Simulation summary

Crystal  Space group  Method  ΔHf [eV atom⁻¹]
SrMg2Au  Cmcm  GGA-PBEsol  -0.48
MgYPdGa  F-43m  GGA-PBEsol  -0.64
HfPtGe  P-62m  r²SCAN  -0.91
PdAuIn4  P4/mmm  GGA-PBEsol  -0.33